crystal	space group	case	functional	remark	result
triclinic C$_{4}$H$_{4}$O$_{2}$	No. 2	pressure: 4 GPa	MN15-L	doubtful	directional harmonic mean hole mass ⟨1/m$_{h}$*⟩⁻¹ 2.459 m_e
monoclinic MgSiN$_{2}$	No. 8	in the MgGeN$_{2}$ lattice	hybrid DFT (HSE06)	doubtful	directional harmonic mean hole mass ⟨1/m$_{h}$*⟩⁻¹ 1.383 m_e
orthorhombic Zn$_{6}$SSe$_{2}$Te$_{3}$	No. 25	-	DFT (PBEsol)	-	directional harmonic mean hole mass ⟨1/m$_{h}$*⟩⁻¹ 0.210 m_e; Voigt–Reuss–Hill shear modulus 26.64 GPa; E$_{VRH}$ 69.33 GPa; ν (Hill average) 0.301; polycrystalline P-wave velocity 4.143 km s⁻¹
Ca2Cu2ZnO2S2	I4/mmm	-	DFT (PBEsol)	-	directional harmonic mean hole mass ⟨1/m$_{h}$*⟩⁻¹ 0.690 m_e; Voigt–Reuss–Hill shear modulus 46.17 GPa; E$_{VRH}$ 119.5 GPa; elastic stiffness constant C$_{11}$ 204.9 GPa; elastic stiffness constant C$_{12}$ 85.13 GPa